Computed values

compound	system	functional	remark	CTL (+2/+1) referenced to the VBM of single-layer MoS2 [eV]	CTL (+1/0) referenced to the VBM of single-layer MoS2 [eV]
missing sulfur atom with 2 added hydrogen atoms near the monolayer-MoS2/amorphous-Al2O3 interface	1L-MoS2 side of interface 1, defect-interface separation 1.5 Å	TASK	one site in one model; the same calculation in HSE06 missed its lab check	0.73	1.24